Simulation summary

Q: What does PET-MAD-S 1.6 (machine-learned potential) give for a lead substitutional on gallium (6-fold site) in monoclinic InGaSb2 in #8 (1 of 8 replaced)?
A: The ΔE_sub is -0.10 eV.